DFT results

formula	symmetry	case	observed	theory	calculated bandgap energy [eV]
In3GaTe4	P3m1	-2% biaxial strain in the (0001) plane	-	r2SCAN+D3(BJ)	0.91
MoSeTe	P63mc	at 2 GPa	-	LDA	0.51
HfZrC2	R-3m	-2.4% biaxial strain in the (0001) plane	-	PBEsol	0.00
cubic barium metatitanate	Pm-3m	-	band gap = 3.41 eV (thermal gap from high-temperature equilibrium conductivity (above 600 C), conductivity minimum vs PO2)	r2SCAN	2.19